{"formula": "wurtzite GaN", "sg": "P63mc", "case": "Mn on Ga's site next to S on N's site, charge +1, spin 2, about Cs symmetry, nucleus: Ga with 4 N at 1.93 to 1.96 Å, 2.95 Å from the atom with the most spin", "xc": "HSE06", "remark": "the isotropic part lacks core polarization", "isotropic ⁶⁹Ga hyperfine coupling a [MHz]": 13.4, "axial ⁶⁹Ga hyperfine coupling b (A∥ = a + 2b) [MHz]": 0.93}